Simulation summary

zinc-blende aluminum nitride, [001]–[110] shear strain: +2.4% by DFT (LDA) => strain energy Es 3.483 meV per atom, shear stress τ 4.572 GPa